Simulation summary

Compound & Case & Functional & Remark & Bader charge of the molecule [e] & Bond length in the molecule [Å] & Largest displacement of an atom of the glass [Å] & Strain energy of the glass [eV] \\
\hline
SiO₂ (amorphous) & one HF molecule, saddle-point configuration at one amorphous cell's Si10O10 ring bottleneck, nearest atom 2.34 Å from the center in the gas-free matrix, minimum penetrant–matrix distance H–O 1.68 Å & r²SCAN+rVV10 & a learned potential made the glass & -0.05 & 0.947 & 0.39 & 0.18 \\
amorphous carbon-doped silicon oxide (SiCOH) with a methyl/Si molar ratio of two thirds (represented by Si₂₇C₁₈O₄₅H₅₄) & one N2 molecule, at the top of the barrier in one periodic cell's bottleneck, closest contact 2.57 Å between N of the gas and H of the glass, opening centred 2.03 Å from the nearest atom of the undisturbed structure & r²SCAN+rVV10 & the glass is a bond-switching model; what the saddle joins is unconfirmed; one of the path's saddles is unconfirmed, so the barrier may be too low; the top is approximate, as no saddle converged & -0.02 & 1.112 & 1.05 & 0.17 \\